SiO₂(101) (α-cristobalite, 4.9 single silanols/nm²), band of the O-H stretch of OH bonded to Hf (the highest in wavenumber of 3 such; one mode per cell) at the reacting site after the step O-Hf(C5H5)(OH)2* + H2O → O-Hf(OH)3* + CpH (earlier: HfCp(NMe2)3 binds at O-H and loses NMe2 as HNMe2, then H2O replaces the grafted group's NMe2 with OH, releasing HNMe2 (twice)), 1.6 nm² per periodic cell / GGA-PBEsol (remark: the product may have lower forms) / average bond length for the stretching mode: 0.964 Å